DFT results

We ran r²SCAN with a full core hole on an O atom (neighbours Ga at 1.85 Å (which has 4 O), In at 2.12 Å (5 O), In at 2.15 Å (5 O); 3.6 Å from the defect) at an O vacancy (charge 0; the missing O was bonded to 3 In and 1 Ga; nearest metals Ga at 1.4 Å, In at 1.9 Å, In at 2.2 Å, In at 2.6 Å and Ga at 3.4 Å) in amorphous InGaZnO4 (1 eV broadening, energy scale calibrated to ZnO's measured peak) (remark: such values missed their lab check; a learned potential made the glass) and found that its rising-edge energy at 0.25 Mb in the O K-edge absorption spectrum is 531.90 eV, its center of gravity of the O K-edge absorption from 528 to 548 eV is 538.52 eV, its E$_{peak}$ (O K-edge XAS, peak 1 of 2) is 533.3 eV and its energy of the 2nd of 2 peaks in the O K-edge XANES is 539.1 eV. When an O atom (neighbours Zn at 2.04 Å (which has 4 O), In at 2.15 Å (6 O), In at 2.18 Å (6 O), In at 2.41 Å (6 O)) in amorphous In-Zn oxide (In:Zn = 1:1) (defect-free, quenched sample 4, 1 eV broadening, energy scale calibrated to ZnO's measured peak) is calculated with LAK with a full core hole on r²SCAN geometries (remark: such values missed their lab check; a learned potential made the glass), the rising-edge energy at 0.25 Mb in the O K-edge absorption spectrum is 531.67 eV, the center of gravity of the O K-edge absorption from 528 to 548 eV is 537.85 eV, the E$_{peak}$ (O K-edge XAS, peak 1 of 2) is 534.3 eV and the energy of the 2nd of 2 peaks in the O K-edge XANES is 538.8 eV. We ran LAK with a full core hole on r²SCAN geometries on an O atom (neighbours Ga at 2.01 Å (which has 5 O), In at 2.18 Å (6 O), In at 2.18 Å (5 O), In at 2.19 Å (6 O); 3.07 Å from the defect) at an O vacancy (charge +2; the missing O was bonded to 3 In and 1 Ga; nearest metals Ga at 1.9 Å, In at 2.3 Å, In at 2.5 Å, In at 2.5 Å and In at 3.4 Å) in a-In-Ga-O (cation ratio In:Ga = 3:1) (1 eV broadening, energies calibrated against the measured ZnO peak) (remark: such values missed their lab check; a learned potential made the glass; includes a lasting rearrangement of the glass) and found that its rising-edge energy at 0.25 Mb in the O K-edge absorption spectrum is 531.95 eV, its center of gravity of the O K-edge absorption from 528 to 548 eV is 538.51 eV, its E$_{peak}$ (O K-edge XAS, peak 1 of 2) is 533.9 eV and its energy of the 2nd of 2 peaks in the O K-edge XANES is 538.6 eV. We ran r²SCAN with a full core hole on an O atom (neighbours Ga at 1.84 Å (which has 4 O), Zn at 1.94 Å (4 O), In at 2.13 Å (6 O)) in amorphous In-Ga-Zn-O (In:Ga:Zn = 3:1:2) (undefected host, quenched structure no. 2, broadening width 1 eV, energies corrected to reproduce the experimental peak in ZnO) (remark: such values missed their lab check; a learned potential made the glass) and found that its rising-edge energy at 0.25 Mb in the O K-edge absorption spectrum is 532.20 eV, its center of gravity of the O K-edge absorption from 528 to 548 eV is 538.42 eV, its E$_{peak}$ (O K-edge XAS, peak 1 of 3) is 534.2 eV, its energy of the 2nd of 3 peaks in the O K-edge XANES is 536.9 eV and its O K-edge XAS peak energy E$_{peak}$ (3rd of 3) is 540.3 eV. We ran r²SCAN with half a core hole on an O atom (neighbours Ga at 1.85 Å (which has 4 O), Ga at 1.97 Å (5 O), Ga at 2.13 Å (6 O)) in Ga$_{2}$O$_{3}$ (amorphous) (undefected host, quenched structure no. 3, broadening width 1 eV, energies corrected to reproduce the experimental peak in ZnO) (remark: such values missed their lab check; a learned potential made the glass) and found that its rising-edge energy at 0.25 Mb in the O K-edge absorption spectrum is 532.77 eV, its center of gravity of the O K-edge absorption from 528 to 548 eV is 538.93 eV, its E$_{peak}$ (O K-edge XAS, peak 1 of 3) is 534.7 eV, its energy of the 2nd of 3 peaks in the O K-edge XANES is 538.6 eV and its O K-edge XAS peak energy E$_{peak}$ (3rd of 3) is 540.9 eV. We ran r²SCAN with a full core hole on an O atom (neighbours Zn at 1.95 Å (which has 4 O), Zn at 2.13 Å (4 O), In at 2.18 Å (5 O), In at 2.30 Å (6 O); 2.21 Å from the defect) at an O vacancy (charge +2; the missing O was bonded to 1 In and 4 Zn; nearest metals Zn at 2.0 Å, Zn at 2.0 Å, In at 2.3 Å, Zn at 2.8 Å and Zn at 2.9 Å) in a-In-Zn-O (cation ratio In:Zn = 1:3) (1 eV broadening, energies calibrated against the measured ZnO peak) (remark: such values missed their lab check; a learned potential made the glass) and found that its rising-edge energy at 0.25 Mb in the O K-edge absorption spectrum is 531.65 eV, its center of gravity of the O K-edge absorption from 528 to 548 eV is 538.21 eV, its E$_{peak}$ (O K-edge XAS, peak 1 of 3) is 533.7 eV, its energy of the 2nd of 3 peaks in the O K-edge XANES is 535.8 eV and its O K-edge XAS peak energy E$_{peak}$ (3rd of 3) is 546.5 eV. When an O atom (neighbours Ga at 1.82 Å (which has 4 O), Zn at 1.85 Å (4 O), In at 2.22 Å (4 O); 3.37 Å from the defect) at an O vacancy (charge 0; the missing O was bonded to 3 In and 1 Ga; nearest metals Ga at 1.5 Å, In at 1.8 Å, In at 2.3 Å, In at 2.8 Å and In at 3.8 Å) in amorphous In-Ga-Zn oxide (In:Ga:Zn = 4:1:1) (1 eV broadening, energy scale calibrated to ZnO's measured peak) is calculated with LAK with a full core hole on r²SCAN geometries (remark: such values missed their lab check; a learned potential made the glass), the rising-edge energy at 0.25 Mb in the O K-edge absorption spectrum is 531.77 eV, the center of gravity of the O K-edge absorption from 528 to 548 eV is 538.78 eV, the E$_{peak}$ (O K-edge XAS, peak 1 of 5) is 533.0 eV, the energy of the 2nd of 5 peaks in the O K-edge XANES is 534.9 eV, the O K-edge XAS peak energy E$_{peak}$ (3rd of 5) is 536.6 eV and the photon energy of the 4th of 5 absorption maxima at the oxygen K edge is 538.8 eV.